Simulation summary

CoMnS3 (space group P21/m) by PBEsol+SOC => density of states within about 0.2 eV of the Fermi level 0.459 states/eV per atom, largest spin moment on one atom 2.233 μB, largest orbital moment on one atom, in size 0.005 μB
GaAl2N3, slab model of the (010) surface, ~14 Å thick ({110} of the parent cubic lattice), outermost Al replaced by In by vdW-DF3-opt1 => ionization energy 5.5 eV
Ga2Al3AsSb4(010) slab (space group Cm), 8.6 Å thin film by r2SCAN+D3(BJ)-ATM => surface energy 0.7 J/m²
ordered AlAs0.2Sb0.8 (space group Imm2), neutral O at an interstitial site (O(i)), supercell of 50 atoms by DFT (r2SCAN) => largest shift of a host atom 0.685 Å